Calculated properties

* bare W(110) versus methylated amorphous SiO$_2$ (SiOCH model) with 2.8 Si-CH$_3$ per nm² and 1.4 OH per nm², initial uptake of bis(ethylcyclopentadienyl)ruthenium after the inhibitor aniline (100 Pa; a layer with a one-molecule gap in each cell wherever it stays), gas-phase precursor at a pressure of 10 Pa: transition-state theory on rev-vdW-DF2//r2SCAN+rVV10 (no better than guessing on published processes) (remark: this method missed its lab check on sticking probabilities; first steps on ideal surfaces, not a film's selectivity; one patch of a glass that a learned potential made; the slab may have a lower form; this approach missed its lab check on selectivity; uptake on SiOCH is rough; uptake on W(110) may be too high) log10 of the uptake rate on W(110) over that on SiOCH (250 °C) 17.8, log10 of the uptake rate on W(110) over that on SiOCH (350 °C) 15.0